Simulation summary

Crystal	Space group	Theory	Result
AgCuS₄SiZn(101) surface	I4̄, #82	r²SCAN	surface energy 0.49 J/m²
BaCu	P63/mmc	rev-vdW-DF2	volume 34.5 Å³ per atom